| Crystal | Space group | Case | Functional | Remark | Substitution energy [eV] |
|---|---|---|---|---|---|
| AgCd<sub>2</sub>GaS<sub>4</sub> | Pmn2<sub>1</sub>, orthorhombic | cobalt-for-gallium substitution, substitution level 1/4 | DFT-HSE06 | - | 1.5 |
| Cu3PSe4 | Pmn21 | C substituting for Se (site 2 of 3), 1 in 16 | DFT-r2SCAN | - | 2.6 |
| CrAuSe<sub>4</sub> | P2/m, monoclinic | molybdenum-for-chromium substitution, substitution level 1/4 | WC | doubtful: it includes the strain energy of another functional's geometry | 1.0 |
| HfTi5C3 | C2/m | Mo substituting for Hf, 1 in 4 | DFT-r2SCAN | - | 0.2 |
| CaTl<sub>2</sub>O<sub>4</sub> | Cmcm, orthorhombic | germanium-for-thallium substitution, substitution level 1/12 | SevenNet-l3i5 (machine-learned potential) | - | -2.5 |
| La<sub>3</sub>Ru<sub>2</sub>Zn<sub>9</sub> | C2/m, monoclinic | strontium-for-lanthanum substitution (17-fold site), substitution level 1/6 | BEEF-vdW | doubtful: it includes the strain energy of another functional's geometry | 0.9 |
| Cu<sub>2</sub>CdSiS<sub>2</sub>Te<sub>2</sub> | C2, monoclinic | arsenic-for-tellurium substitution, substitution level 1/8 | DFT-HSE06 | doubtful: it includes the strain energy of another functional's geometry | 1.2 |
| RuRhPt2Al4 | P4mm | Mn substituting for Ru, 1 in 4 | PET-OMat-S (machine-learned potential) | - | 1.3 |
| RhSn2 | I4/mcm | Ni substituting for Sn, 1 in 16 | DFT (LDA) | doubtful: it includes the strain energy of another functional's geometry | 1.7 |
| In<sub>6</sub>PAs<sub>4</sub>Sb | P3m1, trigonal | lead-for-indium substitution (site 4 of 6), substitution level 1/18 | DFT-PBEsol | doubtful | 1.0 |
| Ti2Ag | I4/mmm | Ru substituting for Ag, 1 in 9 | DFT-PBEsol | - | -0.5 |
| zinc silicate-V | Imma, orthorhombic | gallium-for-silicon substitution, substitution level 1/4 | DFT-r2SCAN | - | 4.4 |
| Rb2KCoH6 | Fm-3m | Cs substituting for Rb, 1 in 8 | DFT-PBEsol | - | 0.1 |
| 2H-molybdenum diselenide | P6<sub>3</sub>/mmc, hexagonal | zirconium-for-molybdenum substitution, substitution level 1/8 | MS0 | doubtful: it includes the strain energy of another functional's geometry | -0.6 |
| Y<sub>2</sub>Ir<sub>3</sub>Rh | R-3m, rhombohedral | gold-for-rhodium substitution, substitution level 1/4 | DFT (LDA) | doubtful: it includes the strain energy of another functional's geometry | 0.4 |
| NbMoSn<sub>4</sub> | I4/mcm, tetragonal | antimony-for-tin substitution, substitution level 1/16 | SG4 | doubtful: it includes the strain energy of another functional's geometry | -0.1 |